Compound & Symmetry & Case & Method & Remark & Result \\
\hline
MgAl2O4 & Fd-3m & spinel structure, in tension along [110], other stresses relaxed & r2SCAN meta-GGA & - & lowest phonon frequency at 10% tensile strain (small-supercell wavevectors, translational modes excluded, negative if imaginary) 5.76 THz; lowest phonon frequency at 15% tensile strain (small-supercell wavevectors, translational modes excluded, negative if imaginary) 2.26 THz \\
(10$\bar{1}$0) face of AlN whose topmost Al atoms each carry one NH$_2$ and whose topmost N atoms each carry one H & - & band of the Al-N stretch of NH2 bonded to Al (the higher in wavenumber of 2 such; one mode per cell) at the reacting site before the step N-H* + HfCl4 → N-HfCl3* + HCl, cell covering 0.9 square nanometres & rev-vdW-DF2 & - & mean bond length ⟨r⟩ of the stretching bonds 1.844 angstrom \\
orthorhombic antipolar Hf$_{0.5}$Zr$_{0.5}$O$_2$ (space group No. 61, Pbca) containing erbium on 6.25% of its cation sites and charge-balancing oxygen vacancies on 1.56% of its O sites & - & coherent with the (111) plane of the polar phase at -2% biaxial strain, in its own most stable orientation, one SQS supercell (Hf$_{15}$Zr$_{15}$Er$_2$O$_{63}$) & HSE06 on r²SCAN+rVV10 geometries & not checked against measurements; 4f levels left out & computed VBM–CBM gap (counting any defect levels) 4.92 eV \\
the reaction AlH(CH3)2* → AlH(CH3)* + CH3* on Al/Co-terminated CoAl(110) precovered with 6.6 CH3 per nm² & - & 0.91 nm² cell & rev-vdW-DF2 & this method puts whole depositions too far uphill; the layer rearranges into a higher form than its reference, and a lower one may exist & reaction energy E$_{rxn}$, non-interacting separate adsorbates 0.17 eV \\
silicon & - & Fe$_{\mathrm{i}}$-Au$_{\mathrm{Si}}$ complex, most stable configuration of each charge state & HSE06 hybrid DFT & the spin is unsure & ΔE$_{form}$ at ε$_{vol}$ = -1.5% (hydrostatic), q = +1, E$_F$ at VBM 80 meV; ΔE$_{form}$ at ε$_{vol}$ = +1.5% (hydrostatic), q = +1, E$_F$ at VBM -79 meV; change in defect formation energy at -2% biaxial strain in the (001) plane, most favorable orientation, charge state +1, Fermi level at the VBM 55 meV; change in defect formation energy at +2% biaxial strain in the (001) plane, most favorable orientation, charge state +1, Fermi level at the VBM -97 meV; change in defect formation energy at -1% strain under uniaxial stress along [110] for charge state +1, most favorable orientation, Fermi level at the VBM 32 meV; change in defect formation energy at +1% strain under uniaxial stress along [110] for charge state +1, most favorable orientation, Fermi level at the VBM -53 meV \\
4H-silicon carbide & - & Si$_{\mathrm{C}}$-Mg$_{\mathrm{Si}}$ complex, on the hexagonal site of Si and the quasi-cubic site of C, magnetic moment 2 μB at charge +2 and 1 μB at charge +1, metastable configuration at charge +2 & HISS & it has rearranged away from the named sites; one charge is never the lowest (negative U); such values missed their lab check & energy released on relaxing charge state +2 from the equilibrium geometry of charge state +1 to its own 0.71 eV; HR factor, q = +2, starting at the q = +1 geometry 20; effective harmonic phonon energy of the q = +2 potential energy curve in the +2/+1 configuration coordinate diagram 32 meV; energy released on relaxing charge state +1 from the equilibrium geometry of charge state +2 to its own 0.86 eV; HR factor, q = +1, starting at the q = +2 geometry 22; effective harmonic phonon energy of the q = +1 potential energy curve in the +2/+1 configuration coordinate diagram 35 meV \\
polar orthorhombic (Pca21) ZrO$_2$ with La on 6.25% of the cation sites and Nb on 6.25% of the cation sites & - & coherent with the (001) plane of the polar phase at 0% biaxial strain, in its own most stable orientation, one SQS supercell (Zr$_{28}$La$_2$Nb$_2$O$_{64}$) & HSE06 on r²SCAN+rVV10 geometries & not checked against measurements & computed VBM–CBM gap (counting any defect levels) 4.63 eV \\
Al2=O• dangling bond near the a-Al$_2$O$_3$/1L MoS$_2$ interface & - & 1.7 Å into the amorphous Al2O3 from interface 1, total charge 0, reaction: O-H + H′2 → O-H′ + HH′ & HISS & one path at one site in one model; an end point may not be fully relaxed; the path dips below its start; not checked against measurements & forward barrier height 1.15 eV; reaction energy, ΔE -0.11 eV \\